First-principles data

Q: What does DFT-r2SCAN give for Ba2AuZn [Amm2, #38]?
A: The shortest Au–Zn distance is 2.75 Å, the shortest Ba–Au distance is 3.39 Å and the shortest Ba–Zn distance is 3.39 Å.

Task: estimate the DFT-r2SCAN result for La4RuCu [C2/c].
Answer: real relative permittivity (n² − k²) at 633 nm -5.5 and imaginary dielectric function ε2(633 nm) 19

Task: estimate the r2SCAN+rVV10 result for CsZnInAs2 [C2/m, #12].
Answer: splitting of the top two valence bands 0.13 eV

Q: What does DFT-r2SCAN give for LiPtBe4 [F-43m, #216]?
A: The mean atomic volume is 9 A^3/atom.

Q: What does DFT-r2SCAN give for LaRuSiN [P4/nmm, #129]?
A: The formation energy from the elements is -1.2 eV per atom.

Task: estimate the DFT-r2SCAN result for La8CoRh2Cu [P2/m, #10].
Answer: La 5d partial density of states at the Fermi level per eV per La atom 1.00, La 4f partial density of states at the Fermi level per eV per La atom 0.091, Co 3d partial density of states at the Fermi level per eV per Co atom 0.37, Rh 4d partial density of states at the Fermi level per eV per Rh atom 0.16 and Cu 3d partial density of states at the Fermi level per eV per Cu atom 0.077

Q: What does DFT-r2SCAN give for La2ZnPtO6 [P21/c]?
A: The size of the Zn NMR quadrupolar coupling CQ is 1.81 MHz and the highest nuclear quadrupole resonance frequency of zinc is 0.532 MHz.

Task: estimate the DFT-r2SCAN result for ordered Zr0.25Ti0.75Ru [Pmmm, #47].
Answer: bulk modulus 216 GPa

Task: estimate the DFT-r2SCAN result for Y2Co2SnC [Immm, #71].
Answer: ħω_p (intraband, unscreened) 3.30 eV, smallest principal Drude plasma energy ħω_p 2.75 eV, energy of the lowest-lying plasmon 15.01 eV, solar-weighted absorptance of an optically thick sample 50 %, visible light transmittance of a 10 nm film 31 % and hyperbolic bandwidth 0.00 eV

Task: estimate the DFT-r2SCAN result for KSbTeO6 [P312, #149].
Answer: mean Bader charge on potassium atoms 0.90 e, mean Bader charge on antimony atoms 3.04 e, mean Bader charge on tellurium atoms 3.39 e and mean Bader charge on oxygen atoms -1.22 e

Q: What does DFT-r2SCAN give for Mo2CrSi6 [C222, #21]?
A: The electron DOS effective mass is 0.97 m₀, the effective DOS Nc (T = 300 K) is 2.4e+19 cm⁻³, the energy of the next conduction band above the lowest one is 0.32 eV, the hole mass is 0.47 m₀, the mdh* is 0.45 m₀ and the effective density of states in the valence band at 300 K is 7.5e+18 cm⁻³.

Q: What does DFT-HSE06 give for In2BiSe [I41/amd, #141]?
A: The calculated Eg (with SOC) is 0.00 eV.

Q: What does DFT-r2SCAN give for Cu2PdGeSe4 [I-42m, #121]?
A: The size of the Ge NMR quadrupolar coupling CQ is 4.44 MHz, the highest nuclear quadrupole resonance frequency of germanium is 0.740 MHz, the zz component of the Se electric-field-gradient tensor in its principal axis system is 23.7 ×10²¹ V/m² and the asymmetry parameter η of the Se EFG tensor is 0.35.

Q: What does DFT-r2SCAN give for Hf2NiPd3Al2 [P3m1, #156]?
A: The mean Bader charge on hafnium atoms is 1.79 e, the mean Bader charge on nickel atoms is -1.42 e, the mean Bader charge on palladium atoms is -1.81 e and the mean Bader charge on aluminum atoms is 1.63 e.

Task: estimate the DFT-r2SCAN result for ZnScAlS4 [Imma, #74].
Answer: formation energy from the elements -1.5 eV per atom

Task: estimate the DFT-HSE06 result for ZnNbF6 [P312, #149].
Answer: largest absolute integrated magnetization in any Nb atomic sphere 0.49 Bohr magnetons